Computed values

PBEsol gives TiO2 in its rutile form (stress-free, space group I212121, the ideal rutile cell's axes a ≤ b, single domain at 0 K and fixed strain) (remark: the same calculation in r2SCAN+rVV10 missed its lab check; functionals disagree over twofold along one direction; its symmetry isn't settled; undoped rutile TiO2 comes out much too soft) a mean static relative permittivity of 475, a static dielectric constant ε_0 in the a direction of 285, a static permittivity in the b direction of 285 and a static dielectric constant along c of 850.
LDA predicts that Pca2_1 HfO2:Mo with 12.5% Mo and 6.25% charge-compensating vacancies, both on the cation sublattice (fully relaxed, single Hf26Mo4O64 SQS) has a mean static dielectric constant at fixed strain of 24.5, a κ along the long axis a (static, fixed strain) of 21.3, a static dielectric constant along b at fixed strain of 26.0 and a κ along the polar axis c (static, fixed strain) of 26.4.
r2SCAN+rVV10 with PBEsol's Born charges and ε∞ predicts that rutile-type TiO2 with 1 substitutional Be on the Ti sublattice and 2 interstitial H per 8-formula-unit cell (lowest-energy configuration found, relaxed to zero stress, space group P1, ideal rutile axes with a ≤ b, single domain at 0 K and constant strain) (remark: this method missed its lab check; the rutile cell is partly reconstructed; the cell is polar, so this may be a frozen ferroelectric's response; undoped rutile TiO2 comes out much too soft) has a mean static relative permittivity of 53.4, a static dielectric constant ε_0 in the a direction of 47.7, a static permittivity in the b direction of 63.5 and a static dielectric constant along c of 48.9.
r2SCAN+rVV10 predicts that Ba-doped, O-deficient tetragonal Hf0.5Zr0.5O2 (P42/nmc) with Ba on 3.12% of cation sites and compensating vacancies on 1.56% of O sites (film constrained in plane to the (111) net of the polar phase, biaxially strained by +2%, own lowest-energy orientation, alloy modeled by one Zr16Hf15BaO63 SQS) (remark: this method missed its lab check; the tetragonal cell is distorted, and is tetragonal only on average) has a mean static dielectric constant at fixed strain of 30.9, a clamped static out-of-plane κ for a fourfold axis about 55° to the film normal of 25.6, a smallest principal component of the clamped static dielectric tensor of 25.0, a middle principal static relative permittivity at fixed strain of 26.2 and a maximum principal value of the clamped static dielectric tensor (constant strain) of 41.4.
HSE06 gives tetragonal (P42/nmc) Hf0.5Zr0.5O2 with Lu on 12.5% of the cation sites and Nb on 12.5% of the cation sites (stress-free, one quasi-random Hf12Zr12Lu4Nb4O64 cell) (remark: the same calculation in r2SCAN+rVV10 missed its lab check) a mean static dielectric constant at fixed strain of 37.5, a smallest principal component of the clamped static dielectric tensor of 21.6, a middle principal static relative permittivity at fixed strain of 43.4 and a maximum principal value of the clamped static dielectric tensor (constant strain) of 47.4.
r2SCAN predicts that zinc-doped ZrO2, monoclinic P21/c polymorph, 3.12% cation-site substitution, 1.56% of O sites vacant as compensation (film constrained in plane to the (001) net of the polar phase, biaxially strained by 0%, own lowest-energy orientation, alloy modeled by one Zr31ZnO63 SQS) (remark: not checked against measurements) has a mean static dielectric constant at fixed strain of 20.1, a strain-clamped static relative permittivity normal to the film, longest cell axis out of plane and unique twofold axis in plane of 17.0, a mean optical dielectric constant of 4.83, a smallest principal component of the clamped static dielectric tensor of 16.6, a middle principal static relative permittivity at fixed strain of 21.7 and a maximum principal value of the clamped static dielectric tensor (constant strain) of 21.9.
LDA predicts that a rutile (001) TiO2/HfO2 SL (3 and 1 cation planes in turn, stress-free, space group Imma, the ideal rutile cell's axes a ≤ b, single domain at 0 K and fixed strain) (remark: the same calculation in r2SCAN+rVV10 missed its lab check; undoped rutile TiO2 comes out much too soft) has a mean static relative permittivity of 108, a static ε_r normal to the layers of 195, a static dielectric constant ε_0 in the a direction of 64.6, a static permittivity in the b direction of 64.6 and a static dielectric constant along c of 195.
LDA gives tetragonal (P42/nmc) Hf0.5Zr0.5O2 doped with 25 at.% Ge (cation basis) (fully relaxed, single Hf12Zr12Ge8O64 SQS) (remark: the same calculation in r2SCAN+rVV10 missed its lab check; the tetragonal cell is distorted, and is tetragonal only on average; the cell is held, and may deform if free; the atoms moved further after the cell was relaxed, which leaves some stress) a mean static dielectric constant at fixed strain of 30.7, a smallest principal component of the clamped static dielectric tensor of 18.0, a middle principal static relative permittivity at fixed strain of 32.3 and a maximum principal value of the clamped static dielectric tensor (constant strain) of 41.7.